With r2SCAN, we obtain for monoclinic Al₂Ag₃La₃ (space group #11) a ΔE vs. competing phases of 21 meV atom⁻¹, a cohesive energy of 3.82 eV atom⁻¹ and a total density of states (TDOS) at E_F of 0.63 per eV per atom.
Calculations on monoclinic TaCoNaO₄ (space group #14) with r2SCAN+U yield a ΔE vs. competing phases of 45 meV atom⁻¹.
With r2SCAN+rVV10, we obtain for trigonal Sn₃Al₂N₄ (space group #156) a ΔE vs. competing phases of 58 meV atom⁻¹.
With r2SCAN, we obtain for orthorhombic AgCu₅Co₄La₂ (space group #47) a ΔE vs. competing phases of 108 meV atom⁻¹ and a total density of states (TDOS) at E_F of 0.47 per eV per atom.
With r2SCAN, we obtain for rhombohedral Os₃Ru₆Ti₇Sb₄ (space group #160) a ΔE vs. competing phases of 15 meV atom⁻¹.
With r2SCAN, we obtain for monoclinic CoFeNb₂ (space group #12) a ΔE vs. competing phases of 48 meV atom⁻¹, a cohesive energy of 5.63 eV atom⁻¹ and a total density of states (TDOS) at E_F of 0.74 per eV per atom.
With r2SCAN, we obtain for L21 AlAu₂Sc (remark: with spin-orbit coupling) a ΔE vs. competing phases of 41 meV atom⁻¹.
With r2SCAN, we obtain for trigonal Zn₆MoNb₂ (space group #164) a ΔE vs. competing phases of 10 meV atom⁻¹ and a cohesive energy of 3.21 eV atom⁻¹.
Calculations on Ba2Sr2BiSbTe (space group P212121) with r2SCAN+rVV10 yield a ΔE vs. competing phases of 11 meV atom⁻¹.
With r2SCAN+rVV10, we obtain for monoclinic InScSb₂ (space group #6) a ΔE vs. competing phases of 69 meV atom⁻¹ and a cohesive energy of 3.71 eV atom⁻¹.
Calculations on rhombohedral Mn₂Mg₃O₅ (space group #166) with r2SCAN+U yield a ΔE vs. competing phases of 16 meV atom⁻¹.
Calculations on trigonal Mo₂Zn₃N₄ (space group #156) with r2SCAN yield a ΔE vs. competing phases of 16 meV atom⁻¹.
Calculations on triclinic Hf₃ScN₅ (space group #2) with r2SCAN yield a ΔE vs. competing phases of 1 meV atom⁻¹.
Calculations on orthorhombic Li₂B₃O₄N (space group #36) with r2SCAN yield a ΔE vs. competing phases of 84 meV atom⁻¹.
Calculations on Ge2NbO6 (space group C2/m) with r2SCAN yield a ΔE vs. competing phases of 47 meV atom⁻¹.
With r2SCAN+U, we obtain for orthorhombic MoFeLaBaO₆ (space group #38) a ΔE vs. competing phases of 44 meV atom⁻¹.
With r2SCAN+rVV10, we obtain for monoclinic CuTiO₅Te (space group #14) a ΔE vs. competing phases of 39 meV atom⁻¹.
Calculations on monoclinic Mo₃GaN₅ (space group #8) with r2SCAN yield a ΔE vs. competing phases of 95 meV atom⁻¹ and a cohesive energy of 5.34 eV atom⁻¹.
Calculations on FeSi3P5 (space group P1) with r2SCAN+rVV10 yield a ΔE vs. competing phases of 39 meV atom⁻¹.
With r2SCAN, we obtain for Zr2Co2NiCuIn2 (space group P-4m2) a ΔE vs. competing phases of -5 meV atom⁻¹ and a total density of states (TDOS) at E_F of 0.33 per eV per atom.
Calculations on cubic GaIrOsHf (space group #216) with r2SCAN+rVV10 (remark: with spin-orbit coupling) yield a ΔE vs. competing phases of 40 meV atom⁻¹.
With r2SCAN, we obtain for Nb6C (space group P-1) a ΔE vs. competing phases of 58 meV atom⁻¹, a cohesive energy of 6.80 eV atom⁻¹ and a total density of states (TDOS) at E_F of 0.78 per eV per atom.
Calculations on AgCuRhTiO4 (space group Pm) with r2SCAN+U yield a ΔE vs. competing phases of 73 meV atom⁻¹ and a total density of states (TDOS) at E_F of 0.10 per eV per atom.
Calculations on hexagonal Al₃VZr₂ (space group #194) with r2SCAN yield a ΔE vs. competing phases of 23 meV atom⁻¹ and a total density of states (TDOS) at E_F of 0.21 per eV per atom.
Calculations on orthorhombic Sc₂FeYO₆ (space group #73) with r2SCAN+U yield a ΔE vs. competing phases of 87 meV atom⁻¹.
Calculations on triclinic Ge₅C₂F₂ (space group #2) with r2SCAN+rVV10 yield a ΔE vs. competing phases of 82 meV atom⁻¹ and a total density of states (TDOS) at E_F of 0.02 per eV per atom.
With r2SCAN+U, we obtain for monoclinic NiLuO₂ (space group #12) a ΔE vs. competing phases of 313 meV atom⁻¹.
Calculations on trigonal TiCr₂AlN₄ (space group #156) with r2SCAN yield a ΔE vs. competing phases of 112 meV atom⁻¹, a cohesive energy of 5.51 eV atom⁻¹ and a total density of states (TDOS) at E_F of 0.29 per eV per atom.
With r2SCAN, we obtain for orthorhombic Au₃Ni₂Y (space group #20) a ΔE vs. competing phases of 21 meV atom⁻¹ and a total density of states (TDOS) at E_F of 0.29 per eV per atom.
Calculations on NbPO5 (space group C2221) with r2SCAN yield a ΔE vs. competing phases of 245 meV atom⁻¹.
Calculations on monoclinic FeMnF₅ (space group #15) with r2SCAN+U yield a ΔE vs. competing phases of 17 meV atom⁻¹.
With r2SCAN+U, we obtain for Fe3GaRh2O9 (space group P63/mcm) a ΔE vs. competing phases of 65 meV atom⁻¹.